DFT results

With r2SCAN, we obtain for cubic barium titanate (-1.5% biaxial strain in the (001) plane) (remark: doubtful) a hole effective mass (harmonic mean over directions) of 1.121 m_0. Calculations on GeSe (Fm-3m) (on the lattice of SnSe) with PBEsol yield an isotropic Poisson ratio (VRH) of 0.082, a longitudinal acoustic velocity (polycrystalline average) of 3.712 km s⁻¹, a transverse elastic wave velocity in the polycrystal of 2.504 km s⁻¹ and a Debye temperature derived from elastic moduli of 273.7 K. With PBE+rVV10L, we obtain for GeNi$_{3}$Pd$_{3}$Si$_{2}$ (P$\bar{6}$) (+1.5% biaxial strain in the (0001) plane, other dimensions held) a computed band-gap energy of 0.00 eV. Calculations on Ge$_{3}$Sn$_{5}$ (P$\bar{4}$3m) with PBEsol yield a heat of formation of 0.03 eV atom⁻¹.